crystal  symmetry  system  functional  surface energy [J/m²]
Ga3GeSbAs2  Pmn21  (110) surface  r2SCAN+rVV10  0.89